Computed values

Q: What does hybrid DFT (HSE06) give for ZnInAl3As4Se (R3m)?
A: The net magnetic moment μ is 0.00 Bohr magnetons per atom.

Task: estimate the Meep, on r2SCAN with the gap of HSE06 result for Y2TaReB8 (Pmc2_1).
Answer: WGP ER (λ = 365 nm) 35.5 dB and wire-grid polarizer transmittance at 365 nm 64 %